Computed values

r2SCAN meta-GGA gives Cu12Al3Ge (P4/mmm) a plasma frequency of 7.61 eV, a rms Fermi velocity of 9.96 ×10⁵ m/s, a resistivity times mean free path of 8.68 ×10⁻¹⁶ Ω m², a lowest plasma frequency of 7.30 eV, a highest plasma frequency of 7.77 eV and a resistivity times mean free path along best axis of 8.30 ×10⁻¹⁶ Ω m².

r2SCAN meta-GGA gives monoclinic barium aluminum germanide (Ba<sub>2</sub>Al<sub>2</sub>Ge<sub>3</sub>) (C2/m, monoclinic) a plasma frequency of 1.84 eV, a rms Fermi velocity of 3.01 ×10⁵ m/s, a resistivity times mean free path of 46.9 ×10⁻¹⁶ Ω m², a lowest plasma frequency of 1.05 eV, a highest plasma frequency of 2.29 eV and a resistivity times mean free path along best axis of 31.7 ×10⁻¹⁶ Ω m².